Computed values

At the LAK level, Bi substituting for Au in delta-AuSn in P63/mmc (1 in 16) (remark: doubtful: it includes the strain energy of another functional's geometry) shows a ΔE$_{sub}$ of 1.31 eV.
According to hybrid DFT (HSE06), In replacing Ge (In$_{Ge}$) in Y$_{2}$GeMoO$_{8}$ in I$\bar{4}$, no. 82 (1-in-4 replacement) (remark: doubtful: it includes the strain energy of another functional's geometry) has a ΔE$_{sub}$ of 4.16 eV.